Compound & Functional & Result \\
\hline
tetragonal Nb$_4$N$_5$(001) on a cubic potassium hexachloroplatinate (100) substrate & r2SCAN+rVV10 & shortest distance across the interface 2.41 angstrom; interfacial dipole energy -1.04 eV \\
cubic InTe(100)/orthorhombic CuSbS$_2$(001) junction & r2SCAN+rVV10 & shortest distance across the interface 2.65 angstrom; interfacial dipole energy -0.39 eV \\
cubic Nb(110)/monoclinic Ga$_2$O$_3$(100) junction & r2SCAN+rVV10 & shortest distance across the interface 2.08 angstrom; interfacial dipole energy 0.56 eV \\
hexagonal AlTi$_4$N$_3$(0001)/cubic SiGe(110) junction & r2SCAN+rVV10 & shortest distance across the interface 2.49 angstrom; interfacial dipole energy 0.09 eV \\
tetragonal MoSi$_2$(001)/monoclinic TaON(11$\bar{1}$) junction & r2SCAN+rVV10 & shortest distance across the interface 1.71 angstrom; interfacial dipole energy 0.13 eV \\
Cmcm ZrGe2(010) on Pnma SrTa2O6(001) & r2SCAN+rVV10 & shortest distance across the interface 2.11 angstrom; interfacial dipole energy 0.55 eV \\
cubic BaMoO$_3$(111)/orthorhombic Ta$_3$N$_5$(110) junction & r2SCAN+rVV10 & shortest distance across the interface 2.06 angstrom; interfacial dipole energy -0.25 eV \\
Im-3m Li(111) on P-3m1 MgO2H2(0001) & r2SCAN+rVV10 & shortest distance across the interface 2.02 angstrom; interfacial dipole energy 3.33 eV \\
P63/mmc C(0001) on P4/nmm LaSF(001) & r2SCAN+rVV10 & shortest distance across the interface 3.57 angstrom; interfacial dipole energy -0.34 eV \\
orthorhombic Cu$_3$Al(100)/monoclinic ZrS$_3$(001) junction & r2SCAN+rVV10 & shortest distance across the interface 2.29 angstrom; interfacial dipole energy 0.09 eV \\
hexagonal Ti(0001)/tetragonal Fe$_2$B(101) junction & r2SCAN+rVV10 & shortest distance across the interface 2.32 angstrom \\
hexagonal Ru$_2$B$_3$(10$\bar{1}$2)/trigonal TiS$_2$(0001) junction & r2SCAN+rVV10 & shortest distance across the interface 1.85 angstrom; interfacial dipole energy -0.82 eV \\